DFT results

## Hg₆ZnCdTe₈ (space group P1)
DFT (r2SCAN) results
energy relative to the composition-weighted average of Hg₃ZnTe₄ and Hg₃CdTe₄ in their Pc forms: 0.505 meV/atom